Formula & System & Theory & Remark & Quadrupole coupling C_Q of ⁶⁷Zn [MHz] \\
\hline
amorphous InGaZnO4 (cooled at 270 K/ps) & Zn atom (bonded to 4 O; 2.38 Å from the defect) at interstitial H (charge -1; as a hydroxyl; nearest metals Zn at 2.4 Å, Zn at 2.5 Å, Ga at 2.5 Å, Zn at 2.9 Å and Zn at 3.1 Å) & HSE06 on r2SCAN geometries & such values missed their lab check; a learned potential made the glass; metals trap two of the electrons, and in HSE06 such forms are almost never as stable as charge +1 & -20.4 \\